Compound; System; Functional; Remark; Photon energy of vertical emission on hole capture at charge -2, if radiative [eV]; Optical ionization energy (vertical) for hole detrapping from charge -1 [eV]
monoclinic HfO2; C at an interstitial site (C_i), net magnetization 1 μB (q = -1), 0 μB (q = -2), metastable geometry for q = -1; r²SCAN; "one charge is never the lowest (negative U); the host also self-traps holes; such energies were too low in their lab check"; 1.60; 3.75